Simulation summary

RuCoPbO6 [P312] / CHGNet 0.3.0 (machine-learned potential) / elastic constant C44 17.87 GPa / Poisson's ratio (Hill average) 0.277 / longitudinal speed of sound in a polycrystal 3.150 km/s / transverse speed of sound in a polycrystal 1.750 km/s / elastic Debye temperature 246.2 K
trigonal CoNi$_4$Cu$_3$ [#156], Ag dopant on a Cu site (AgCu) (next to 3 Co and 9 Cu), with 8.33% silver / GGA-PBEsol / lattice constant a 2.480 Å / lattice constant c 16.40 Å / mean distance from the doped site to its 12 nearest neighbours 2.546 Å / change in volume per atom 1.749 %
orthorhombic ZrRh$_8$Sb$_2$ [#71], neutral missing Sb atom (VSb), supercell of 33 atoms / HSE06 / density of states within about 0.4 eV of the Fermi level 0.580 states/eV per atom
Janus SnSSe [P3m1], neutral S vacancy, 27-atom cell, from the pure elements / rev-vdW-DF2 (remark: doubtful) / formation energy 1.6 eV
triclinic Ga$_3$Al$_2$PAs$_4$ [#1], Ge dopant on an As site (GeAs) (site 4 of 4), 1-in-12 replacement / LDA / calculated widest gap near the Fermi level 0.846 eV / calculated gap between filled and empty levels 0.000 eV
monoclinic Sc$_3$In$_3$Ga$_2$N$_8$ [#12] / HISS / calculated widest gap near the Fermi level 3.063 eV / calculated gap between filled and empty levels 3.063 eV
(110)-oriented tetragonal NbRh$_2$Al surface [#123], 8.1 Å thick / r2SCAN+rVV10 / density of states within about 0.2 eV of the Fermi level 0.809 states/eV per atom
monoclinic TiSnSSe$_3$ [#6] / r2SCAN+D3(BJ) / density of states within about 0.2 eV of the Fermi level 0.219 states/eV per atom
tetragonal NaAlH$_4$, neutral missing H atom (VH), 60-atom simulation cell, with respect to the elemental phases / LDA (remark: doubtful: it includes the strain energy of another functional's geometry) / formation energy 1.6 eV
monoclinic Y$_4$Hf$_2$AsP$_5$ [#12] / r²SCAN / mean distance from P to its 6 nearest neighbours 2.754 Å / mean distance from As to its 6 nearest neighbours 2.834 Å
rhombohedral Au$_4$InGa$_2$ [#166] / GGA-PBEsol (remark: doubtful: the cell is unstable against strain in DFT) / elastic constant C11 91.81 GPa / elastic constant C12 111.5 GPa / elastic constant C13 87.23 GPa / elastic constant C33 117.8 GPa / elastic constant C44 16.94 GPa
(111)-oriented L12 VPd$_3$ surface, 6.6 Å thick / PBEsol+DMFT / largest lasting moment of a d shell in the paramagnet 2.456 μB / largest instantaneous moment of a d shell 2.857 μB
tetragonal Au$_9$CuIn$_2$ [#123], Ga dopant on an Au site (GaAu) (site 4 of 4), 1-in-18 replacement / SOGGA11 (remark: doubtful: it includes the strain energy of another functional's geometry) / substitution energy -0.1 eV
monoclinic Cs$_2$Sr$_4$BiSbO$_{10}$ [#12] / LDA (remark: doubtful: it includes the strain energy of another functional's geometry) / formation energy -2.4 eV/atom
rhombohedral Pd$_2$NiAu [#166] / GGA-PBEsol / density of states within about 0.2 eV of the Fermi level 1.232 states/eV per atom / mean Fermi velocity 2.790 10⁵ m/s / spin polarisation near the Fermi level -68.73 % / shear modulus (Hill average) 59.23 GPa / Young's modulus (Hill average) 161.4 GPa / elastic constant C11 288.8 GPa
tetragonal RhNi$_4$ [#139] / GGA-PBEsol / density of states within about 0.2 eV of the Fermi level 1.670 states/eV per atom / spin polarisation near the Fermi level -51.60 % / largest spin moment on one atom 0.678 μB